First-principles data

According to hybrid DFT (HSE06), the (11-20) surface plane of Al2PSb in R3m (10.3-Å-thick slab) has an ionisation energy of 5.38 eV.

According to sX-LDA, a Ga-on-In substitution (Ga_In) in a sheet of InSiTe3 (1 of 6 replaced) has an ionisation energy of 5.72 eV.

At the optPBE-vdW level, a Mg-on-Zn substitution (Mg_Zn) in Ag3Zn2Al6 in R-3m (1 of 8 replaced) (remark: doubtful: it includes the strain energy of another functional's geometry) shows a substitution energy of -0.17 eV.

At the DFT-PBEsol level, the (010) surface of Rb2AgCl7 in C2/m (10.3 Å film) shows a CBM depth below vacuum of 6.04 eV.

According to MACE-MPA-0 (machine-learned potential), Co3CuSn6 in P3m1 has a VRH shear modulus G of 38.02 GPa, an E_Hill of 100.2 GPa, an ω_max(Γ) of the simulation cell of 195.9 cm⁻¹, an E_mix (ref. Cu2Sn3 and Co2Sn3, both P63/mmc) of -14.79 meV atom⁻¹, a ν_VRH of 0.318 and a longitudinal wave speed cL in a polycrystal of 4.163 km s⁻¹.

At the DFT (r2SCAN) level, PtCu4 in I4/m shows an enthalpy of formation of -0.11 eV/atom.

According to DFT-PBEsol, a (11-20) film of BaTiF6 (about 7 Å thick) has a CBM depth below vacuum of 4.37 eV.

At the SOGGA level, In5N2As2Sb in Cm shows an average DOS within approximately ±0.2 eV of the Fermi level of 0.124 states/eV per atom.